Calculated properties

Q: What does r²SCAN give for rhombohedral Pa3ThO8 (No. 166)?
A: The interband ε2 at 0.5 eV is 9.4, the interband ε2 at 0.75 eV is 15, the interband ε2 at 1 eV is 8.7, the interband ε2 at 1.25 eV is 5.2, the interband ε2 at 1.5 eV is 3.4 and the interband ε2 at 2 eV is 1.4.

Task: estimate the r²SCAN result for Y3ZnC (Pnma).
Answer: interband ε2 at 0.5 eV 30, interband ε2 at 0.75 eV 17, interband ε2 at 1 eV 17, interband ε2 at 1.25 eV 21, interband ε2 at 1.5 eV 18 and interband ε2 at 2 eV 15

Task: estimate the r²SCAN+rVV10 result for NiAlTe (R3m).
Answer: interband ε2 at 0.5 eV 2.1, interband ε2 at 0.75 eV 0.62, interband ε2 at 1 eV 0.55, interband ε2 at 1.25 eV 0.89, interband ε2 at 1.5 eV 12 and interband ε2 at 2 eV 15

Task: estimate the r²SCAN result for hexagonal GaSc4GeN2 (No. 187).
Answer: interband ε2 at 3 eV 9.4 and interband ε2 at 5 eV 8.7